| formula | space group | method | p-type doping limit above G0W0's valence-band top [eV] | n-type doping limit below G0W0's conduction-band bottom [eV] |
|---|---|---|---|---|
| LiSb₃O₈ | P2₁/c, No. 14 | r²SCAN for the defects, against the other code's G0W0 band edges | 2.08 | -1.13 |